r2SCAN+rVV10 run on rhombohedral Pb3CdI8 [R-3m, No. 166] finished: total magnetic moment per atom = 0.0 μB per atom
DFT-r2SCAN run on hexagonal BaMg9Ge2 [P6/mmm, No. 191] finished: total magnetic moment per atom = 0.0 μB per atom
DFT-r2SCAN run on LiMg3S3Cl [P4/mmm] finished: total magnetic moment per atom = 0.0 μB per atom
optB86b-vdW run on LiSrN [P42/mmc] finished: total magnetic moment per atom = 0.0 μB per atom
DFT-r2SCAN run on tetragonal Na3Pt2B [P4/mbm, No. 127] finished: total magnetic moment per atom = 0.0 μB per atom
r2SCAN+D4 run on SbSeBr [Pnma] finished: total magnetic moment per atom = 0.0 μB per atom
r2SCAN+rVV10 run on tetragonal BaMg4Si2 [P4_2/mnm, No. 136] finished: total magnetic moment per atom = 0.0 μB per atom
DFT-r2SCAN run on tetragonal Mg2Pt [I4/mcm, No. 140] finished: total magnetic moment per atom = 0.0 μB per atom
vdW-DF3-opt2 run on trigonal molybdenum sulfide selenide (MoSeS) [P3m1, No. 156] finished: total magnetic moment per atom = 0.0 μB per atom
rev-vdW-DF2 run on trigonal WB2Se3S [P3m1, No. 156] finished: total magnetic moment per atom = 0.0 μB per atom
r2SCAN+rVV10 run on cubic NaNbN2 [Fd-3m, No. 227] finished: total magnetic moment per atom = 0.0 μB per atom
DFT-r2SCAN run on tetragonal Lu2NbRuOs2 [P4/mmm, No. 123] finished: total magnetic moment per atom = 0.0 μB per atom